- MoReS2Se2 [Cm], sheet, 1 layer: rev-vdW-DF2 electronic density of states near the Fermi level (within about 0.2 eV) 0.481 states/eV per atom
- Ti3CN2(10-10) surface [#164], 10.5 Å thick layer: PBE electronic density of states near the Fermi level (within about 0.2 eV) 0.404 states/eV per atom